First-principles data

When the reaction Ge-O + HF → Ge-F + H-O of one molecule with one Ge-O bond in vitreous GeO2 (at one 1.76 Å bond picked as typical, with the attacked Ge bonded to O at 1.75, O at 1.76, O at 1.77 and O at 1.77 Å, and the leaving O to 2 Ge at an angle of 126° to the bond, at the transition state) is calculated with r2SCAN+rVV10 (remark: a learned potential made the glass; the attacked bond doesn't fully break), the Bader charge of the attacked Ge is 2.51 e, the Bader charge of the leaving O is -1.25 e, the Bader charge of the molecule's F is -0.74 e and the Bader charge of the transferred H is 0.67 e.